Within HSEsol, Nb2VPt (P42/mmc, #131) (moments aligned ferromagnetically) is found to have a computed bandgap of 0.00 eV.
Within sX-LDA, Sc3SbIn2F14 (Imm2) (at 15 GPa) is found to have a computed bandgap of 3.91 eV.
Within SG4, K2ScAlF4Cl4 (I4/mmm, #139) is found to have a computed bandgap of 4.40 eV.
Rb3KIn4Sb4H4 (R3m, #160) was studied in DFT-HSE06, where its computed bandgap equals 1.39 eV.
Within DFT-HSE06, InAlSe2 (I-42d, #122) (at 2 GPa) is found to have a computed bandgap of 1.61 eV.
Within DFT-HSE06, SnGe3Se3Te (Amm2) (+2% biaxial strain in the (100) plane) is found to have a computed bandgap of 0.41 eV.
Within DFT-r2SCAN, Zn6NAsBi2 (Fm-3m) is found to have a computed bandgap of 0.00 eV.
LuAuO2 (R-3m, #166) was studied in DFT-HSE06, where its computed bandgap equals 3.62 eV.
Within DFT-PBEsol, CO2 (Pnma, #62) is found to have a computed bandgap of 6.80 eV.
Within DFT-HSE06, RhCu2Al3 (P-3m1) is found to have a computed bandgap of 0.00 eV.
Within TM, ScBi3Sb2Te9 (P3m1, #156) (+1% strain applied along the [11-20] axis) is found to have a computed bandgap of 0.40 eV.
Within SOGGA, RuPd5 (C2/m, #12) (ε = +1.6% along [100], all other strain components zero) is found to have a computed bandgap of 0.00 eV.
Y2Pd3ZnSi4 (P-4m2, #115) (+1% isotropic strain within the (001) plane) was studied in DFT-r2SCAN, where its computed bandgap equals 0.00 eV.
Within rev-vdW-DF2, Pt2S3 (R-3m, #166) (at 1.5 GPa) is found to have a computed bandgap of 0.00 eV.
Within DFT-HSE06, Ta3Fe (Pm-3n, #223) is found to have a computed bandgap of 0.00 eV.
Cs2UO2Br4 (C2/m) was studied in TPSSh, where its computed bandgap equals 2.83 eV.